Simulation summary

## Li3ZnInS4 (space group Pc, No. 7), element: Li, temperature: 600, vacancies: 2
PET-MAD corrected by r²SCAN, by classical dynamics results
log₁₀ of the lithium self-diffusion coefficient (or its upper limit) from molecular dynamics with a DFT-corrected interatomic potential at 600 K with 2% of Li sites vacant: -5.41 cm²/s
log₁₀ σ_Li (ionic, 600 K, 2% of Li sites vacant, value or upper limit): -0.32 log₁₀ of S/cm
Li diffusion activation energy E_a (2% of Li sites vacant, MD with a DFT-corrected MLIP): 0.27 eV

## CsLi2(OH)3 (space group P21/m)
PET-MAD corrected by r²SCAN, by classical dynamics results
remark: an upper limit
log₁₀ of the lithium self-diffusion coefficient (or its upper limit) from molecular dynamics with a DFT-corrected interatomic potential at 600 K with 2% of Li sites vacant: -6.96 cm²/s
log₁₀ σ_Li (ionic, 600 K, 2% of Li sites vacant, value or upper limit): -2.24 log₁₀ of S/cm

## lithium hydroxide (space group P42, No. 77), element: Li, temperature: 600, vacancies: 2
PET-MAD corrected by r²SCAN, by classical dynamics results
remark: an upper limit
log₁₀ of the lithium self-diffusion coefficient (or its upper limit) from molecular dynamics with a DFT-corrected interatomic potential at 600 K with 2% of Li sites vacant: -5.54 cm²/s
log₁₀ σ_Li (ionic, 600 K, 2% of Li sites vacant, value or upper limit): -0.30 log₁₀ of S/cm

## ordered K0.5Li0.5YO2 (space group P2/m, No. 10), element: Li, temperature: 600, vacancies: 2
PET-MAD corrected by r²SCAN, by classical dynamics results
log₁₀ of the lithium self-diffusion coefficient (or its upper limit) from molecular dynamics with a DFT-corrected interatomic potential at 600 K with 2% of Li sites vacant: -5.54 cm²/s
log₁₀ σ_Li (ionic, 600 K, 2% of Li sites vacant, value or upper limit): -0.84 log₁₀ of S/cm
Li diffusion activation energy E_a (2% of Li sites vacant, MD with a DFT-corrected MLIP): 0.34 eV

## Rb2LiAsO4 (space group Cmc21, No. 36)
PET-MAD corrected by r²SCAN, by classical dynamics results
remark: an upper limit
log₁₀ of the lithium self-diffusion coefficient (or its upper limit) from molecular dynamics with a DFT-corrected interatomic potential at 600 K with 2% of Li sites vacant: -7.67 cm²/s
log₁₀ σ_Li (ionic, 600 K, 2% of Li sites vacant, value or upper limit): -3.34 log₁₀ of S/cm